First-principles data

LAK ΔSCF on r2SCAN geometries predicts that amorphous Ga2O3 (defect-free, quenched sample 3) (remark: such values missed their lab check; a learned potential made the glass) has a change in the mean binding-energy difference O 1s less Ga 2p (relative to crystalline β-Ga2O3) of -0.06 eV. HSE06 ΔSCF on r2SCAN geometries predicts that amorphous 4:1:1 indium-gallium-zinc oxide (in the absence of defects) (remark: such values missed their lab check; a learned potential made the glass) has a change in the mean binding-energy difference O 1s less Ga 2p (relative to crystalline β-Ga2O3, mean over 4 quenched samples) of -0.41 eV, a change in the mean binding-energy difference O 1s less Ga 2p (relative to crystalline β-Ga2O3, lowest of 4 quenched samples) of -0.50 eV, a change in the mean binding-energy difference O 1s less Ga 2p (relative to crystalline β-Ga2O3, highest of 4 quenched samples) of -0.31 eV, a scatter (1σ) of the change in the mean binding-energy difference O 1s less Ga 2p (over 4 quenched samples) of 0.08 eV, a change in the mean binding-energy difference O 1s less In 3d (relative to crystalline In2O3, mean over 4 quenched samples) of -0.01 eV and a change in the mean binding-energy difference O 1s less In 3d (relative to crystalline In2O3, lowest of 4 quenched samples) of -0.09 eV. LAK ΔSCF on r2SCAN geometries predicts that amorphous In-Ga-Zn oxide (In:Ga:Zn = 3:1:1) (defect-free) (remark: such values missed their lab check; a learned potential made the glass) has a change in the mean binding-energy difference O 1s less Ga 2p (relative to crystalline β-Ga2O3, mean over 4 quenched samples) of -0.41 eV, a change in the mean binding-energy difference O 1s less Ga 2p (relative to crystalline β-Ga2O3, lowest of 4 quenched samples) of -0.43 eV, a change in the mean binding-energy difference O 1s less Ga 2p (relative to crystalline β-Ga2O3, highest of 4 quenched samples) of -0.36 eV, a scatter (1σ) of the change in the mean binding-energy difference O 1s less Ga 2p (over 4 quenched samples) of 0.03 eV, a change in the mean binding-energy difference O 1s less In 3d (relative to crystalline In2O3, mean over 4 quenched samples) of -0.01 eV and a change in the mean binding-energy difference O 1s less In 3d (relative to crystalline In2O3, lowest of 4 quenched samples) of -0.07 eV. LAK ΔSCF on r2SCAN geometries gives amorphous 5:1:6 indium-gallium-zinc oxide (in the absence of defects) (remark: such values missed their lab check; a learned potential made the glass) a change in the mean binding-energy difference O 1s less Ga 2p (relative to crystalline β-Ga2O3, mean over 4 quenched samples) of -0.43 eV, a change in the mean binding-energy difference O 1s less Ga 2p (relative to crystalline β-Ga2O3, lowest of 4 quenched samples) of -0.52 eV, a change in the mean binding-energy difference O 1s less Ga 2p (relative to crystalline β-Ga2O3, highest of 4 quenched samples) of -0.24 eV, a scatter (1σ) of the change in the mean binding-energy difference O 1s less Ga 2p (over 4 quenched samples) of 0.13 eV, a change in the mean binding-energy difference O 1s less In 3d (relative to crystalline In2O3, mean over 4 quenched samples) of -0.05 eV and a change in the mean binding-energy difference O 1s less In 3d (relative to crystalline In2O3, lowest of 4 quenched samples) of -0.07 eV.